Calculated properties

A surface Hf atom (bonded to 6 O, and to F of the adsorbate; 1.1 Å below the adsorbate-free surface's top heavy atom) beside intact adsorbed hexafluoroacetylacetone (enol) on bare (-111) surface of monoclinic HfO<sub>2</sub> (coverage 0.76 per nm²) was studied in HSE06 ΔSCF on r2SCAN+rVV10 geometries (remark: its lab check passed, but had no case like this; its calibration, in a metal, may not carry over; at best metastable, as a reacted form is lower; less sure for a transition metal in a compound), where its Hf 4f7/2 binding energy (referenced to the vacuum level of the adsorbate-free surface, calibrated to one measured line) equals 21.72 eV.